[MACE-MPA-0 (machine-learned potential)] PtRu5Al6 in Cmmm: ΔHf = -0.78 eV per atom
[rev-vdW-DF2] SnGe2Se3 in P2_1/m: ΔHf = -0.29 eV per atom
[hybrid DFT (HSE06)] Sc3AsSeS in Imm2 (remark: doubtful: it includes the strain energy of another functional's geometry): ΔHf = -1.82 eV per atom
[optB88-vdW] 2H-LiTaS2: ΔHf = -1.51 eV per atom
[hybrid DFT (HSE06)] NiAuPd3Al in P-6m2 (remark: doubtful: it includes the strain energy of another functional's geometry): ΔHf = -0.33 eV per atom
[DFT (r2SCAN)] ZrSiSe4 in I4_1/a: ΔHf = -0.81 eV per atom
[TM] RuIr2Ge in Fm-3m (remark: doubtful): ΔHf = 0.31 eV per atom
[DFT (r2SCAN)] W2GaC in P6_3/mmc: ΔHf = 0.08 eV per atom
[WC] WCr2PtN in P4/mmm (remark: doubtful: it includes the strain energy of another functional's geometry): ΔHf = -0.42 eV per atom
[DFT (PBEsol)] In2MoO6 in I-42m: ΔHf = -1.76 eV per atom
[r2SCAN-L] CoAu3Ni3 in Imm2 (remark: doubtful: it includes the strain energy of another functional's geometry): ΔHf = 0.16 eV per atom
[SCAN+rVV10] Ga6PAs5 in R3 (remark: doubtful: it includes the strain energy of another functional's geometry): ΔHf = -0.36 eV per atom
[rev-vdW-DF2] Cd2SnCuS4 in Imm2: ΔHf = -0.27 eV per atom
[hybrid DFT (HSE06)] VMnAl2 in P4/mmm (remark: doubtful: it includes the strain energy of another functional's geometry): ΔHf = -0.17 eV per atom
[DFT (PBEsol)] LiCu3ZrTe4 in P-43m: ΔHf = -0.45 eV per atom
[AM05] Ru2RhAl3 in P4/mmm: ΔHf = -0.79 eV per atom